Calculated properties

According to PBEsol, BaCdGe (P63/mmc) has a DOS within ~0.2 eV of EF of 0.201 states/eV per atom. According to r2SCAN, rhombohedral ZnLaPtAu (R3m, rhombohedral) has a calculated density of 11.53 g/cm^3, a mean nearest-neighbour (NN) spacing of 2.770 Å, a length of lattice vector a of 4.448 Å, a lattice constant c of 15.04 Å and a mean bond length between the Zn site and its 6 nearest neighbours of 2.667 Å. At the PET-OMAD-S (machine-learned potential) level, tetragonal CuInGa4S8 (P-42m, tetragonal) shows a minimum optical phonon frequency ω_min at the Γ point (imaginary modes negative) of 62.56 cm⁻¹, an orientation-averaged phonon thermal conductivity at 300 K of 7.150 W/m-K, a phonon thermal conductivity perpendicular to the c-axis at 300 K of 7.978 W/m-K, a lattice thermal conductivity κL along c at 300 K of 5.493 W/m-K and an average κL at 300 K (isotopically pure) of 7.232 W/m-K. At the LDA level, tetragonal Y2SiMoO8 (I-4, tetragonal) (remark: doubtful: it includes the strain energy of another functional's geometry) shows a formation enthalpy of -3.31 eV per atom. At the HSE06 level, rhombohedral B7N6Sb (R3m, rhombohedral) shows a DOS within ~0.4 eV of EF of 0.047 states/eV per atom. At the r2SCAN+SOC level, monoclinic AuSnIn2 (Pm, monoclinic) (in the AuAgIn2 lattice) shows a DOS within ~0.2 eV of EF of 0.347 states/eV per atom and an average vF of 10.51 10⁵ m/s. According to r2SCAN, monoclinic ordered RbKSe0.25S0.75 (Pm, monoclinic) has a CBM effective mass of 0.31 m_0. According to PET-OMat-S (machine-learned potential), tetragonal WPt2Cu (P4/mmm, tetragonal) has an isotropic shear modulus μ (Hill approximation) of 87.89 GPa, a Young's modulus E in the Hill approximation of 231.7 GPa, an elastic constant C11 of 372.0 GPa, an elastic constant C12 of 107.9 GPa, an elastic constant C13 of 176.2 GPa and an elastic constant C33 of 256.1 GPa. At the r2SCAN level, triclinic MnPtO4 (P-1, triclinic) shows a magnetic moment per atom of 0.00 μB/atom. According to PET-MAD-S 1.6 (machine-learned potential), trigonal Ta2NbSi2C5 (P3m1, trigonal) has a minimum optical phonon frequency ω_min at the Γ point (imaginary modes negative) of 72.93 cm⁻¹. According to r2SCAN, orthorhombic Al2S2Se (Imm2, orthorhombic) has a formation enthalpy of -1.16 eV per atom. At the HSE06 level, tetragonal CaPdAlSi2 (I-4m2, tetragonal) ((100) in-plane biaxial strain of +3.6%, no out-of-plane cell relaxation) (remark: without LO-TO splitting) shows a highest-frequency Γ mode without LO–TO splitting of 371 cm⁻¹.